[r²SCAN] CuInP2S6-type monolayer of CuInP2Se6, in a form with no polar shift, on the polar form's lattice (remark: not checked against measurements): energy relative to the polar form = 165.54 meV per 10-atom cell